Simulation summary

Fm-3m Co2MnAl(100) on I4/mmm KrF2(101)
functional: r2SCAN+rVV10 with HSE06 band edges
remark: this method failed a lab check: a barrier's change between two metals on one substrate
n-SBH: 0.48 eV

rubidium dodecahydro-closo-dodecaborate (Fm$\bar{3}$, No. 202), 300 K
functional: r2SCAN
100 × τ$_{4ph}$⁻¹/τ$_{total}$⁻¹ for heat-carrying modes: 17
percentage of lattice thermal conductivity from wave-like tunnelling: 8